SiC (P63mc, #186), chlorine on the carbon sublattice at a threading edge dislocation with b = 1/3⟨11-20⟩, 4H, Burgers vector b = 1/3⟨11-20⟩, dislocation line ∥ [0001], (1-100) glide plane, most stable core found, one defect every 10.1 Å along the dislocation | DFT (r2SCAN) (remark: this method missed its lab check in Si; may not be converged with the cell's size; a better reconstructed core would probably bind less) | binding energy to the dislocation (positive if they attract, Fermi level 0.69 eV above the valence band) 4.93 eV | binding energy to the dislocation (positive if they attract, Fermi level 1.38 eV above the valence band) 6.29 eV
ZnS (F-43m, #216), Li substituting for Zn at an undissociated screw dislocation, Burgers vector 1/2⟨110⟩, line along ⟨110⟩, core structure: shuffle set, in the middle of a six-membered ring, one defect per 15.2 Å of line | dielectric-dependent r²SCAN hybrid on r²SCAN geometries (remark: the same calculation in r2SCAN missed its lab check in Si) | binding energy to the dislocation (positive if they attract, charge -1) 0.47 eV
AlAs (F-43m, #216), Zn_Al substitutional defect at a 30° Shockley partial with Al core, Burgers vector 1/6⟨112⟩, line along ⟨110⟩, glide plane (111), core structure: glide set, with its core atoms paired along the line, one defect per 16.1 Å of line | dielectric-dependent r²SCAN hybrid on r²SCAN geometries (remark: the same calculation in r2SCAN missed its lab check in Si; includes the potential of a charged line, which depends on the cell) | binding energy to the dislocation (positive if they attract, Fermi level at mid-gap, charge +1 at the core and -1 in the bulk) 0.80 eV
GaAs (F-43m), Mn on Ga's site at the Ga core of the perfect 60° dislocation, Burgers vector 1/2⟨110⟩, line along ⟨110⟩, glide plane (111), core structure: glide set, with a 5/7 ring and a single period, one defect per 16.0 Å of line | dielectric-dependent r²SCAN hybrid on r²SCAN geometries (remark: the same calculation in r2SCAN missed its lab check in Si; includes the potential of a charged line, which depends on the cell) | binding energy to the dislocation (positive if they attract, charge -1) 0.62 eV
ZnTe (F-43m), Cd on Zn's site at the Te core of the 30° Shockley partial, Burgers vector 1/6⟨112⟩, line along ⟨110⟩, glide plane (111), lowest core structure found, one defect per 17.3 Å of line | HSE06 on r²SCAN geometries (remark: the same calculation in r2SCAN missed its lab check in Si) | binding energy to the dislocation (positive if they attract, Fermi level 0.5 eV above the valence band) 0.56 eV | binding energy to the dislocation (positive if they attract, Fermi level 2.08 eV above the valence band) 0.17 eV
CdTe (F-43m), Sn on Cd's site at the Te core of the 30° Shockley partial, Burgers vector 1/6⟨112⟩, line along ⟨110⟩, glide plane (111), lowest core structure found, one defect per 18.5 Å of line | dielectric-dependent r²SCAN hybrid on r²SCAN geometries (remark: the same calculation in r2SCAN missed its lab check in Si; includes the potential of a charged line, which depends on the cell) | binding energy to the dislocation (positive if they attract, Fermi level 57% of the way up the gap, charge +2 at the core and +1 in the bulk) 0.81 eV
Si (Fd-3m, #227), Nb substituting for Si at an undissociated screw dislocation, Burgers vector 1/2⟨110⟩, line along ⟨110⟩, core structure: glide set, reconstructed with a double period, one defect per 15.4 Å of line | dielectric-dependent r²SCAN hybrid on r²SCAN geometries (remark: the same calculation in r2SCAN missed its lab check) | binding energy to the dislocation (positive if they attract, charge 0) 1.70 eV
GaP (F-43m), O on P's site at the Ga core of the Lomer edge dislocation, Burgers vector 1/2⟨110⟩, line along ⟨110⟩, glide plane (001), core structure: 5/7 ring, one defect per 15.4 Å of line | DFT (r2SCAN) (remark: this method missed its lab check in Si; includes the potential of a charged line, which depends on the cell; the crystal between the cell's cores is strongly sheared) | binding energy to the dislocation (positive if they attract, Fermi level 0.34 eV above the valence band) 1.88 eV | binding energy to the dislocation (positive if they attract, Fermi level 1.14 eV above the valence band) 1.79 eV
GaSb (F-43m, #216), C_Sb substitutional defect at a 30° Shockley partial with Sb core, Burgers vector 1/6⟨112⟩, line along ⟨110⟩, glide plane (111), core structure: glide set, with its core atoms paired along the line, one defect per 17.3 Å of line | dielectric-dependent r²SCAN hybrid on r²SCAN geometries (remark: the same calculation in r2SCAN missed its lab check in Si; includes the potential of a charged line, which depends on the cell; an electronic state is unsure) | binding energy to the dislocation (positive if they attract, charge -1) 0.64 eV
ZnO (P63mc, #186), substitutional Sn on the Zn site at a perfect basal ⟨a⟩ screw dislocation, Burgers vector 1/3⟨11-20⟩, line along ⟨11-20⟩, core structure: shuffle set, in the middle of a six-membered ring, one defect per 12.9 Å of line | dielectric-dependent r²SCAN hybrid on r²SCAN geometries (remark: the same calculation in r2SCAN missed its lab check in Si; the core shifts or is rebuilt, so it depends on the defects' spacing) | binding energy to the dislocation (positive if they attract, charge +2) 0.48 eV
BN (F-43m, #216), Mg_i at the core of the undissociated screw dislocation, 1/2⟨110⟩ Burgers vector, ⟨110⟩ line direction, most stable core configuration found, defect spacing 10.2 Å along the line | dielectric-dependent r²SCAN hybrid on r²SCAN geometries (remark: the same calculation in r2SCAN missed its lab check in Si) | binding energy to the dislocation (positive if they attract, Fermi level at mid-gap, charge 0 at the core and +2 in the bulk) 7.82 eV
BAs (F-43m, #216), interstitial Be at the core of the 90° Shockley partial dislocation with B core atoms, Burgers vector 1/6⟨112⟩, line along ⟨110⟩, glide plane (111), core structure: glide set, with the double-period reconstruction, one defect per 13.5 Å of line | HSE06 on r²SCAN geometries (remark: the same calculation in r2SCAN missed its lab check in Si; includes the potential of a charged line, which depends on the cell) | binding energy to the dislocation (positive if they attract, Fermi level 0.13 eV above the valence band) 1.71 eV | binding energy to the dislocation (positive if they attract, Fermi level 0.98 eV above the valence band) 1.71 eV